Calculated properties

Formula  Space group  Case  Functional  Remark  Highest optical phonon frequency at Γ [1/cm]
hexagonal tantalum lead selenide (TaPbSe2)  P-6m2, No. 187  uniaxial strain ∥ [11-20]: -2%  SevenNet-l3i5 (machine-learned potential)  without LO-TO splitting  254
Pt4GeSi3  Cm  -  PET-OMat-S (machine-learned potential)  without LO-TO splitting  395